Computed values

compound, system, theory, remark, result
amorphous SiO2 surface carrying 4.1 × 10¹⁴ OH/cm², "band of the O-H stretch of hydrogen-bonded OH bonded to Si (the 2nd highest in wavenumber of 3 such; one mode per cell) at the reacting site after the step O-H* + SiMe3(NMe2) → O-SiMe2(NMe2)* + CH4, cell area 1.5 nm²", rev-vdW-DF2, "one small patch, and a learned potential made the glass; the product may have lower forms", mean internuclear distance r of the bonds taking part in the stretch 0.996 Å
H-terminated Si(110) (apart from the reaction site), "band of the Si-Cl stretch of Cl bonded to Si (one mode per cell) at the reacting site before the step SiH2Cl* → SiH* + HCl(g) (at two bonded surface atoms (Si-SiH2Cl and Si-H)), cell area 1.3 nm²", r2SCAN+rVV10, -, mean internuclear distance r of the bonds taking part in the stretch 2.067 Å; Cartesian harmonic force constant k coupling the two atoms along their bond 14.2 eV/Å²
β-phase Si3N4 (0001) surface with areal densities of 6.0 NH2/nm² and 6.0 NH/nm², "band of the symmetric N-H stretch of weakly hydrogen-bonded NH2 bonded to Si (4 modes per cell) at the reacting site before the step N-MoF5* + NH3 → N-MoF4(NH2)* + HF (earlier: MoF6 binds at N-H and loses F as HF; one surface proton had also moved), cell area 1.5 nm²", r2SCAN+rVV10, -, mean internuclear distance r of the bonds taking part in the stretch 1.012 Å; Cartesian harmonic force constant k coupling the two atoms along their bond 41.8 eV/Å²; hydrogen-bond length from H to F or N 2.40 Å
(2×1)-reconstructed Ge(100) surface with each dimer atom capped by a single H, "band of the antisymmetric Hf-Cl stretch of Cl bonded to Hf (2 modes per cell) at the reacting site after the step Ge-H* + HfCl4 → Ge-HfCl3* + HCl, cell area 1.3 nm²", r2SCAN+rVV10, the product may have lower forms, mean internuclear distance r of the bonds taking part in the stretch 2.304 Å; Cartesian harmonic force constant k coupling the two atoms along their bond 16.0 eV/Å²
OH-terminated α-Al2O3(0001) with 15.3 bridging OH nm⁻², "band of the O-H stretch of hydrogen-bonded OH bonded to two Al (one mode per cell) at the reacting site after the step O-H* + SiCl4 → O-SiCl3* + HCl, cell area 1.4 nm²", r2SCAN+rVV10, the product may have lower forms, mean internuclear distance r of the bonds taking part in the stretch 0.960 Å; Cartesian harmonic force constant k coupling the two atoms along their bond 48.4 eV/Å²; H···Cl hydrogen bond distance 2.17 Å